At the r²SCAN level, ReV [Pm-3m] shows a ρ of 14.28 g cm⁻³, an average nearest-neighbour interatomic distance of 2.616 Å, a unit-cell edge length a of 3.021 Å and a shortest interatomic distance involving Re of 2.616 Å. At the r²SCAN level, PdCo₄Mn₃ [P-4m2] (remark: doubtful) shows a ρ of 8.379 g cm⁻³, an average nearest-neighbour interatomic distance of 2.537 Å and a unit-cell parameter c of 7.462 Å. According to r²SCAN, Pt₃PdLa₄Si₄ [Cc] has a ρ of 8.452 g cm⁻³, an average nearest-neighbour interatomic distance of 2.694 Å, a unit-cell edge length a of 12.09 Å, a lattice parameter b of 12.10 Å, a unit-cell parameter c of 7.902 Å and a conventional unit cell angle β of 112.5 °. According to r²SCAN, AlInGa₃N₅ [R3m] has a ρ of 7.119 g cm⁻³, an average nearest-neighbour interatomic distance of 2.118 Å, a unit-cell edge length a of 3.022 Å, a unit-cell parameter c of 37.24 Å and a ⟨d⟩ from the Ga site to its 6 NNs of 2.124 Å. At the GGA-PBEsol level, LaHO₂ [P2₁/m] shows a ρ of 5.459 g cm⁻³, an average nearest-neighbour interatomic distance of 1.680 Å, a unit-cell edge length a of 4.407 Å, a lattice parameter b of 3.900 Å, a unit-cell parameter c of 6.368 Å and a conventional unit cell angle β of 107.2 °. In experiments on it, the density is 5360 kg/m³, or 5.36 g/cm³ (monoclinic). According to r²SCAN, RuK₂H₆ [P-3m1] has a ρ of 2.856 g cm⁻³, an average nearest-neighbour interatomic distance of 1.870 Å, a unit-cell edge length a of 5.956 Å, a unit-cell parameter c of 3.508 Å and an average distance from the H site to its first coordination shell of 1.669 Å. At the GGA-PBEsol level, La3CdO4 [Pm-3m] shows a ρ of 7.543 g cm⁻³, an average nearest-neighbour interatomic distance of 2.537 Å, a unit-cell edge length a of 5.073 Å and a ⟨d⟩ from the La site to its 6 NNs of 2.537 Å. At the GGA-PBEsol level, Ni₃Cu₃Fe [R3m] shows a ρ of 9.212 g cm⁻³, an average nearest-neighbour interatomic distance of 2.459 Å, a unit-cell edge length a of 2.482 Å, a unit-cell parameter c of 42.84 Å and a ⟨d⟩ from the Cu site to its 12 NNs of 2.499 Å. According to GGA-PBEsol, cesium hexachlorocerate(IV) [Fm-3m] has a ρ of 3.490 g cm⁻³, an average nearest-neighbour interatomic distance of 2.854 Å, a unit-cell edge length a of 10.56 Å and a ⟨d⟩ from the Ce site to its 6 NNs of 2.602 Å. According to r²SCAN, FeIrSr [Imma] has a ρ of 9.879 g cm⁻³, an average nearest-neighbour interatomic distance of 2.824 Å, a unit-cell edge length a of 5.358 Å, a lattice parameter b of 5.666 Å, a unit-cell parameter c of 7.435 Å and a ⟨d⟩ from the Fe site to its 6 NNs of 2.689 Å. At the r²SCAN level, Sr3Mg4La [P4/mmm] shows a ρ of 2.930 g cm⁻³, an average nearest-neighbour interatomic distance of 3.553 Å, a unit-cell edge length a of 4.130 Å, a unit-cell parameter c of 16.58 Å and a ⟨d⟩ from the Sr site to its 14 NNs of 3.851 Å. At the HSE level, Zn₂HgCdTe₄ [Aem2] (Cm order with 62% unlike pairs) shows a ρ of 6.190 g cm⁻³, an average nearest-neighbour interatomic distance of 2.705 Å, a unit-cell edge length a of 8.991 Å, a lattice parameter b of 8.986 Å and a unit-cell parameter c of 12.67 Å. According to GGA-PBEsol, B2 lithium bromide has a ρ of 3.472 g cm⁻³, an average nearest-neighbour interatomic distance of 2.999 Å, a unit-cell edge length a of 3.463 Å and a shortest interatomic distance involving Li of 2.999 Å. As measured, LiBr (phase not stated) has a density of 3.464 g/cm³ (298 K, cubic). According to GGA-PBEsol, Ta3Mn8Hg [P3m1] has a ρ of 12.87 g cm⁻³, an average nearest-neighbour interatomic distance of 2.464 Å, a unit-cell edge length a of 4.739 Å, a unit-cell parameter c of 7.845 Å and a ⟨d⟩ from the Hg site to its 16 NNs of 2.823 Å. At the GGA-PBEsol level, Co2Pt4AuPd [P4mm] shows a ρ of 17.58 g cm⁻³, an average nearest-neighbour interatomic distance of 2.638 Å, a unit-cell edge length a of 2.716 Å, a unit-cell parameter c of 15.38 Å and a ⟨d⟩ from the Pd site to its 12 NNs of 2.759 Å. According to HSE, SrReF6 [R-3m] has a ρ of 5.806 g cm⁻³, an average nearest-neighbour interatomic distance of 2.044 Å, a unit-cell edge length a of 7.283 Å, a unit-cell parameter c of 7.243 Å and a ⟨d⟩ from the Sr site to its 12 NNs of 2.759 Å.